Simulation summary

* bare Cu(111), ordered monolayer of the phosphonic acid C11H25O3P (R-PO(OH)2 → RPO3H* + ½ H2, R = undecyl), 4.55 molecules per nm², 1 per cell: rev-vdW-DF2 number of gauche torsions along the tails, N$_g$ 0 per cell, number of adsorbate–surface bonds averaged over the molecules 3 per molecule, average O–Cu bond length (molecule–surface) 2.18 Å